| Compound | Space group | System | Theory | Remark | Result |
|---|---|---|---|---|---|
| amorphous In-Ga-Zn oxide (In:Ga:Zn = 10:1:1) | - | In atom (bonded to 5 O; 2.62 Å from the defect) at interstitial H (charge -1; as H on metal; nearest metals In at 1.8 Å, In at 2.6 Å, In at 2.9 Å, In at 3.0 Å and In at 3.1 Å) | DFT (r2SCAN) | not checked against measurements; a learned potential made the glass; the structure isn't a minimum in HSE06; usually not the lowest form at this charge; without the cell's charged background, about 0.2 eV higher per unit of positive charge; with the core hole its sign may differ | initial-state In 1s core-level binding energy shift relative to the In average in the defect-free film -0.15 eV; initial-state contribution to the In 1s binding energy shift, referenced to the same atom with no defect present 0.15 eV |
| an O vacancy with added F near the interface of SiO2 on the polar faces of 4H-SiC | - | 0.7 Å into the amorphous SiO2 from interface 2, the C face, (000-1), of 4H-SiC against SiO2 | hybrid DFT (HSE06) | one site in one model; one charge is only metastable; its depth differs with its charge; this method missed its lab check | thermodynamic charge-state transition energy (+1/0) measured from the valence band top of 4H-SiC -0.18 eV |
| α-quartz SiO$_{2}$(10$\bar{1}$0) (7.6 vicinal silanols nm⁻²) | - | band of the Si-O stretch of OH bonded to Si (mixed with the motion of the slab's own bonds; bend of OH bonded to Si; the 2nd highest in wavenumber of 3 such; 2 modes per cell) at the reacting site after the step O-H* + HfCl4 → O-HfCl3* + HCl, 1.3 nm² cell | DFT (PBEsol) | not checked against measurements; the product may have lower forms; less sure, as it couples to atoms that were held | integrated IR absorption intensity per cell, polarised along the surface normal 89 km/mol |
| Mn substituting for Ni at the coincidence interface of NiAl(110) with Si-terminated 3C-SiC(111) | - | one solute atom per 1.16 nm², matched at 10:14 surface cells, rotated by 10.9°, SiC strained by 1.4% and -0.6% | DFT (r2SCAN) | not checked against measurements; an idealized interface, with no sites tried inside the SiC | ΔE$_{seg}$ for the lowest-energy segregation site, bulk NiAl substitutional reference (negative = attractive) -1.02 eV |
| diffusion of the pair of substitutional Mn and a vacancy on Si sites along the (114)[1-10] symmetric tilt grain boundary in C11b MoSi2 | - | - | DFT (r2SCAN) | not checked against measurements; a path might leave an antisite behind | migration barrier along [22$\bar{1}$] 4.91 eV; migration barrier along the easiest direction, referenced to bulk 1.17 eV; migration barrier in the easiest direction minus the bulk's, plus the segregation energy -2.30 eV |
| rutile GeO2 | P42/mnm | Br migration by the interstitial mechanism, path: the lowest for long-range travel along one line, charge +1 | DFT (PBEsol) | not checked against measurements | minimum eigenvalue of ΔP$_{ij}$ = P$_{ij}$(saddle) − ⟨P$_{ij}$(ground state)⟩, averaged over orientations, P being the elastic dipole tensor (positive for expansion) -12.1 eV; middle principal value of the elastic dipole difference between the transition state and the orientational average of the ground state, positive for expansion -1.2 eV; highest principal value of the activation elastic dipole tensor (saddle point minus orientation-averaged ground state, positive for expansion) 8.5 eV |
| parallel bilayer of H-WTe2 on GaS midway between AbbA BcB and AbbA CaC stacking | - | sites lettered from the bottom, anions in capitals, strained to a common lattice | optB86b-vdW | not checked against measurements; sensitive to the choice of valence shells | energy relative to AbbA BcB stacking 8.04 meV per unit cell; spacing of the atomic planes bounding the van der Waals gap 3.436 Å |
| CCH2NH2 adsorbed on Co/Si-terminated CoSi2(110) | - | - | rev-vdW-DF2 | - | N-H bond length of the adsorbed species 1.02 Å |
| structurally distorted (100)-oriented cubic TaN with a bare surface | - | Ga atom (in Cl2Ga; bonded to 2 Cl, and to Ta of the surface) of reacted GaCl3 (split into Cl2Ga (on Ta) and Cl (on Ta)), coverage 0.65 per nm² | r2SCAN+rVV10 | the thin slab distorts; the surface is metastable, as it has a lower form; other products may be lower | shortest Ga-Cl bond distance 2.52 Å; largest bonded Ga–Cl distance 2.58 Å; adsorbate–surface Ga–Ta bond length 2.78 Å; vertical offset Δz from the highest non-H atom of the pre-adsorption surface 1.9 Å |
| the gas-phase insertion SiH2I2 + SiHCl → SiH2ClSiHI2 | - | - | ωB97X-D3(BJ) | - | length of the reacting Si–H bond in the first reactant 1.48 Å; Mayer bond order of the first reactant's reacting silicon–hydrogen bond 0.94; Hirshfeld partial charge on the Si atom of the first reactant 0.24 e |
| Sn at the Σ11 (113)[1$\bar{1}$0] STGB in fcc Rh | - | 1.19 solute atoms per nm² | RPBE | the same calculation in r2SCAN missed its lab check | E$_{seg}$ at the most stable site (reference: most stable site in bulk Rh, negative = bound) -0.27 eV |
| amorphous Al2O3 on amorphous In3GaZn2O8 | - | O atom (bonded to 2 Al at 1.76 to 1.84 Å and 1 Ga at 1.80 Å; 2.8 Å from the defect's centre; 0.2 Å into the amorphous Al2O3 from the interface) at an O vacancy with added F (charge +1; 1.2 Å into the amorphous In3GaZn2O8 from the interface) in a stack | PBEsol ΔSCF on HSE06 geometries | atoms' shifts narrowly missed their lab check; one small model of the interface | O 1s binding energy shift with respect to the same atom without the defect 0.58 eV; O 1s binding-energy shift excluding final-state screening, vs. the same atom with no defect 0.58 eV; final-state component of the O 1s CLS vs. the same atom in the defect-free cell 0.00 eV |